the CoPt$_{3}$Ni$_{3}$(11$\bar{2}$0) surface (R3m, No. 160) (5.3 Å thick) was studied in GAM, where its magnetic moment equals 0.77 μB/atom.
Within optB88-vdW, an aluminum-for-silicon substitution in TiRuSi (Pnma, No. 62) (substitution level 1/8) is found to have a density of states within about 0.4 eV of the Fermi level of 0.568 states/eV per atom.
Na substituting for Mg in chalcopyrite MgSiP2 (I-42d) (1 in 16) was studied in r2SCAN50 (remark: doubtful: the k-mesh, or the interpolation on it, may be too coarse), where its calculated widest gap near the Fermi level equals 2.140 eV. In experiments on undoped MgSiP2 (chalcopyrite, I-42d), the band gap is 2.03 eV (298 K, pseudodirect, E perpendicular to c, photoconductivity).
Co4Se4BrCl3 (P1) was studied in r2SCAN+rVV10 (remark: doubtful), where its hole mass (harmonic mean over directions) equals 2.599 m_e.
Within OFR2, Sc$_{6}$Zn$_{6}$Sn$_{2}$Si (C2/m, No. 12) is found to have a formation energy of -0.46 eV/atom.
Within DFT (LDA), a lead-for-aluminum substitution (site 4 of 4) in Al$_{2}$BP$_{2}$As (P3m1, No. 156) (substitution level 1/16) is found to have a calculated widest gap near the Fermi level of 0.290 eV and a calculated gap between filled and empty levels of 0.000 eV.
Within DFT (r2SCAN), BaPd$_{4}$Bi$_{2}$ (P4$_{2}$/mnm, No. 136) is found to have a density of states within about 0.4 eV of the Fermi level of 0.529 states/eV per atom.
Within r2SCAN+rVV10, In2SiS2Se (P-1) is found to have a calculated band gap of 1.41 eV.
Within vdW-DF3-opt2, neutral antimony on the gold site in Au$_{2}$Ga$_{2}$Sb (P6$_{3}$/mmc, No. 194) (pure-element reservoirs, 30-atom supercell) (remark: doubtful: it includes the strain energy of another functional's geometry) is found to have a formation energy of 0.95 eV.
A sulfur-for-fluorine substitution (site 2 of 4) in BaBr$_{2}$F$_{8}$ (I$\bar{4}$, No. 82) (substitution level 1/32) was studied in DFT (LDA), where its calculated widest gap near the Fermi level equals 1.847 eV and its calculated gap between filled and empty levels equals 0.637 eV.
Within DFT (r2SCAN), MoPd$_{7}$ (Fmmm, No. 69) is found to have a lattice constant a of 5.540 Å, a lattice constant b of 5.541 Å and a lattice constant c of 15.53 Å.
A rhenium-for-copper substitution in stannite Cu$_{2}$ZnSnS$_{4}$ (substitution level 1/8) was studied in DFT (r2SCAN), where its lattice constant a equals 5.456 Å, its lattice constant c equals 10.88 Å, its mean distance from the doped site to its 4 nearest neighbours equals 2.261 Å and its change in volume per atom equals 2.138 %.
RbK₂H₂F (110) (I4/mmm, tetragonal) (8.4 Å film) was studied in DFT (r2SCAN), where its ionization potential equals 3.79 eV.
Ta$_{3}$W$_{2}$Mo$_{4}$ (P$\bar{3}$m1, No. 164) was studied in hybrid DFT (HSE06), where its density of states within about 0.4 eV of the Fermi level equals 0.409 states/eV per atom.
Within r2SCAN+D3(BJ), a sheet of Sc$_{2}$BiSbTe$_{6}$ (Cm, No. 8) (2-layer slab) is found to have a cleavage energy of 0.31 J/m2.
Within hybrid DFT (HSE06), the (100) surface of SrCa2Cu9 (C2/m) (12.6 Å film) is found to have a calculated band gap of 0.00 eV.
Sb substituting for Ge in GeSi7 (R-3m) (under +0.8% of biaxial strain in the (0001) plane ({111} on the underlying cubic axes), 1 in 4) was studied in revTPSS (remark: doubtful: it includes the strain energy of another functional's geometry), where its substitution energy equals 0.16 eV.
A tantalum-for-zirconium substitution in ZrRu$_{3}$C (Pm$\bar{3}$m, No. 221) (substitution level 1/8) was studied in DFT (LDA) (remark: doubtful: it includes the strain energy of another functional's geometry), where its substitution energy equals 0.91 eV.
Within PBEsol+DMFT, a neutral oxygen vacancy (6-fold site) in Ca$_{6}$NbO$_{8}$ (I4/mmm, No. 139) (30-atom supercell) is found to have a largest lasting moment of a d shell in the paramagnet of 0.869 μB and a largest instantaneous moment of a d shell of 1.478 μB.
MgLuScB$_{6}$ (P$\bar{6}$m2, No. 187) was studied in AM05 (remark: doubtful: it includes the strain energy of another functional's geometry), where its energy of mixing from MgSc2B6 and MgLu2B6 in the P6/mmm structure equals 3.602 meV/atom.
The (100) surface of BaMnAs2O8 (C2/m) (8.1 Å film) was studied in PBEsol+U (remark: not the ground state), where its ionization potential equals 6.34 eV.
Ge substituting for As in La2AsSe (Pmmn) (1 in 8) was studied in hybrid DFT (HSE06), where its density of states within about 0.4 eV of the Fermi level equals 0.285 states/eV per atom.
Within PET-OMat-S (machine-learned potential), a phosphorus-for-nitrogen substitution (site 5 of 8) in ZnN$_{6}$ (P1, No. 1) (substitution level 1/24) is found to have a substitution energy of 0.78 eV.
Within PET-OMat-S+D3(BJ) (machine-learned potential), a 2D sheet of HfTiSnS₆ (hafnium titanium tin sulfide) (Cm, monoclinic) (2 layers) is found to have a cleavage energy of 0.40 J/m2.
Within HISS, the SnZnGe$_{2}$O$_{6}$(010) surface (C2/c, No. 15) (10.2 Å thick) is found to have an electron affinity of 3.47 eV.
Within hybrid DFT (HSE06), PdCrO$_{4}$ (Cmmm, No. 65) is found to have a magnetic moment of 0.33 μB/atom.
Within DFT (r2SCAN), Zr$_{2}$PdAu$_{3}$ (P4mm, No. 99) is found to have a lattice constant a of 3.552 Å and a lattice constant c of 8.710 Å.
Within HSE06+D3(BJ), a neutral tellurium vacancy (site 1 of 3) in ordered HfSe$_{1.4}$Te$_{0.6}$ (Cm, No. 8) (30-atom supercell) is found to have a calculated widest gap near the Fermi level of 0.930 eV and a calculated gap between filled and empty levels of 0.000 eV.
The (100) surface of Na2PtSe2 (Cmc21) (3.7 Å film) was studied in DFT-PBEsol, where its surface energy equals 0.63 J/m2.
Within r2SCAN+D3(BJ), a sheet of HfVS$_{2}$Se$_{2}$ (Pm, No. 6) (2-layer slab) is found to have a magnetic moment of 0.18 μB/atom.
A mercury-for-indium substitution (site 1 of 3) in In$_{6}$GaSb$_{7}$ (C2/m, No. 12) (substitution level 1/18) was studied in hybrid DFT (HSE06) (remark: doubtful: it includes the strain energy of another functional's geometry), where its substitution energy equals 0.33 eV.
Within DFT-PBEsol, the (110) surface of TaRh8 (I4/mmm) (11.4 Å film) is found to have a work function of 4.94 eV.